Calculated properties

binary-encounter-Bethe (BEB) theory on Hartree-Fock orbitals with an ωB97M-V threshold gives gaseous VH(vinyl)3 (name: hydridotrivinylvanadium) (remark: not checked against measurements) a σ<sub>max</sub> (total electron-impact ionization) of 18.7 Å² and an incident electron energy at maximum ionization cross section of 74 eV.

binary-encounter-Bethe (BEB) theory on G0W0 levels//ωB97X-D3(BJ) gives gaseous BOBr (name: bromooxoboron) (remark: this method missed its lab check) a σ<sub>max</sub> (total electron-impact ionization) of 6.61 Å².

binary-encounter-Bethe (BEB) theory on Hartree-Fock orbitals with an ωB97M-V threshold gives gaseous BI (name: boron monoiodide) (remark: this method missed its lab check) a σ<sub>max</sub> (total electron-impact ionization) of 7.33 Å².

binary-encounter-Bethe (BEB) theory on Hartree-Fock orbitals with an ωB97M-V threshold gives gaseous In(C5Me5)Me (name: methyl(pentamethylcyclopentadienyl)indium) (remark: this method missed its lab check) a σ<sub>max</sub> (total electron-impact ionization) of 31.7 Å².

binary-encounter-Bethe (BEB) theory on Hartree-Fock orbitals with an ωB97M-V threshold predicts that gaseous AsCl2(hmds) (name: (bis(trimethylsilyl)amino)dichloroarsine) (remark: this method missed its lab check) has a σ<sub>max</sub> (total electron-impact ionization) of 34.0 Å².

binary-encounter-Bethe (BEB) theory on G0W0 levels//ωB97X-D3(BJ) gives gaseous TaEtCl3 (name: trichloro(ethyl)tantalum) (remark: not checked against measurements) a σ<sub>max</sub> (total electron-impact ionization) of 21.3 Å² and an incident electron energy at maximum ionization cross section of 68 eV.

binary-encounter-Bethe (BEB) theory on G0W0 levels//ωB97X-D3(BJ) gives gaseous H2CN (name: methaniminyl radical) (remark: this method missed its lab check) a σ<sub>max</sub> (total electron-impact ionization) of 4.27 Å².

binary-encounter-Bethe (BEB) theory on Hartree-Fock orbitals with an ωB97M-V threshold predicts that gaseous SeOF2 (name: difluorooxoselenium) (remark: this method missed its lab check) has a σ<sub>max</sub> (total electron-impact ionization) of 5.97 Å².

binary-encounter-Bethe (BEB) theory on G0W0 levels//ωB97X-D3(BJ) gives gaseous Zr(MeCp)2 (name: bis(methylcyclopentadienyl)zirconium) (remark: not checked against measurements) a σ<sub>max</sub> (total electron-impact ionization) of 38.2 Å² and an incident electron energy at maximum ionization cross section of 66 eV.

binary-encounter-Bethe (BEB) theory on Hartree-Fock orbitals with an ωB97M-V threshold predicts that gaseous Sn(iPr)(NMe2)3 (name: tris(dimethylamido)(isopropyl)tin) (remark: this method missed its lab check) has a σ<sub>max</sub> (total electron-impact ionization) of 35.5 Å².

binary-encounter-Bethe (BEB) theory on Hartree-Fock orbitals with an ωB97M-V threshold predicts that gaseous Zn(OAc)2 (name: bis(acetato)zinc) (remark: this method missed its lab check) has a σ<sub>max</sub> (total electron-impact ionization) of 15.8 Å².

binary-encounter-Bethe (BEB) theory on G0W0 levels//ωB97X-D3(BJ) predicts that gaseous Mg(O2CH) (name: (formato)magnesium) (remark: this method missed its lab check) has a σ<sub>max</sub> (total electron-impact ionization) of 7.89 Å².

binary-encounter-Bethe (BEB) theory on G0W0 levels//ωB97X-D3(BJ) predicts that gaseous GaMe2(PH3) (name: dimethyl(phosphine)gallium) (remark: this method missed its lab check) has a σ<sub>max</sub> (total electron-impact ionization) of 15.9 Å².

binary-encounter-Bethe (BEB) theory on Hartree-Fock orbitals with an ωB97M-V threshold predicts that gaseous GeH(NH2)2 (name: diamidohydridogermanium) (remark: this method missed its lab check) has a σ<sub>max</sub> (total electron-impact ionization) of 8.98 Å².

binary-encounter-Bethe (BEB) theory on G0W0 levels//ωB97X-D3(BJ) predicts that gaseous PtH (name: platinum monohydride) (remark: not checked against measurements) has a σ<sub>max</sub> (total electron-impact ionization) of 8.52 Å² and an incident electron energy at maximum ionization cross section of 67 eV.

binary-encounter-Bethe (BEB) theory on Hartree-Fock orbitals with an ωB97M-V threshold predicts that gaseous BrF3 (name: bromine trifluoride) (remark: this method missed its lab check) has a σ<sub>max</sub> (total electron-impact ionization) of 6.02 Å².